Simulation summary

Formula  Space group  Case  Method  Remark  Energy per atom referenced to the CsCl-type structure [meV atom⁻¹]
B2 TiZn  Pm-3m, No. 221  started as Pmma  PBEsol  doubtful: it includes the strain energy of another functional's geometry  -0.56
CrB-type CuZr  -  -  PBE  doubtful: it includes the strain energy of another functional's geometry  -25.44